Computed values

An O atom (bonded to 1 In and 2 Ga; 2.88 Å from the defect) at an O vacancy (charge 0; the missing O was bonded to 2 In, 1 Ga and 1 Zn; nearest metals Ga at 1.5 Å, Zn at 2.2 Å, In at 2.3 Å, In at 2.8 Å and Ga at 3.3 Å) in a-InGaZnO$_4$ (cooling rate 270 K/ps) was studied in r2SCAN (remark: not checked against measurements; a learned potential made the glass; with the core hole its sign may differ), where its initial-state ΔBE(O 1s) vs. the O mean in the defect-free film equals 0.28 eV and its initial-state oxygen 1s core-electron binding energy minus that of the same atom without the defect equals -0.26 eV.